DFT results

When hexagonal V3N in P6322 is calculated with HSE06, the atomic volume is 11.2 A^3/atom. We ran TM on La5ScIn2N2 in I4/mmm and found that its density of states within about 0.4 eV of the Fermi energy is 0.557 states/eV per atom. When tetragonal Cu2NiPt in P4/mmm (on the lattice of Cu2NiCo) is calculated with r2SCAN, the ⟨v_F⟩ is 3.087 10⁵ m/s and the largest local magnetic moment (spin contribution) is 0.000 μ_B. We ran PET-MAD-S 1.6 (machine-learned potential) on Cu2CdSnTe4 in I-42m (+2.25% uniaxial strain along [100]) and found that its strain energy E_s is 1.426 meV per atom and its axial stress under uniaxial loading (tensile positive) is 0.694 GPa.